Simulation summary

compound & space group & observed & method & speed of sound (longitudinal, polycrystalline) [km s⁻¹] & v_t (polycrystal) [km s⁻¹] & Debye temperature (elastic) [K] \\
\hline
fcc Ru & - & Ru (hcp, P63/mmc): longitudinal speed of sound = 6530 m/s, or 6.53 km/s (293 K), transverse speed of sound = 3740 m/s; Ru (hexagonal, P63/mmc): Debye temperature = 600 K (approximate) & PET-MAD-S 1.6 (machine-learned potential) & 6.095 & 3.518 & 487.3 \\
Cu3Au-type InPt3 & - & Debye temperature = 272 K (Cu3Au type, calorimetric, extrapolated to 0 K) & MACE-MPA-0 (machine-learned potential) & 3.921 & 1.844 & 241.9 \\
NbTiCo4 & F-43m & - & SevenNet-0 (machine-learned potential) & 5.683 & 2.564 & 370.7 \\
cubic CsF3Pb & Pm-3m & - & PET-OMAD-S+D3(BJ) (machine-learned potential) & 3.381 & 1.694 & 202.5 \\